* CuIn5Se8 (No. 216): SevenNet-l3i5 (machine-learned potential) lowest optical phonon frequency at Γ (imaginary shown as negative) 27.49 cm⁻¹
* AuBiTe2O8 (No. 3): HSE06@PBE theoretical E_gap 1.93 eV
* Sn2Ge2STe3 (No. 8), +1% equibiaxial strain in (010): GGA-PBE cell volume per atom 29.2 Å³/atom
* Ta2Nb4AsP5 (No. 44), +2% [001] uniaxial strain: PET-MAD-S 1.6+D3(BJ) (machine-learned potential) cell volume per atom 16.0 Å³/atom